Computed values

Q: What does DFT-r2SCAN give for CuRuO4 (space group P2/c)?
A: The modulus of rigidity is 74 GPa and the modulus of elasticity is 196 GPa.

Q: What does DFT-r2SCAN give for Ti3SnO8 (space group Immm)?
A: The modulus of rigidity is 110 GPa and the modulus of elasticity is 285 GPa.

Q: What does r2SCAN+rVV10 give for Sc2Te (space group Pnma)?
A: The modulus of rigidity is 44 GPa and the modulus of elasticity is 110 GPa.

Q: What does DFT-r2SCAN give for CdGaPS (space group R3m)?
A: The modulus of rigidity is 34 GPa and the modulus of elasticity is 89 GPa.